Computed values

| compound | space group | system | method | surface energy [J/m2] |
|---|---|---|---|---|
| hafnium digermanide (HfGe$_2$) | Fddd | (001)-oriented surface | r²SCAN | 1.67 |
| SrSn2Sb2 | R-3m | (0001) surface | r2SCAN+rVV10 | 0.35 |
| Fe$_4$SrO$_7$ | P312 | (2$\bar{1}$$\bar{1}$1)-oriented surface | r²SCAN | 1.10 |
| Ga$_2$MgGeN$_4$ | Cmc2$_1$ | (110)-oriented surface | r²SCAN | 1.57 |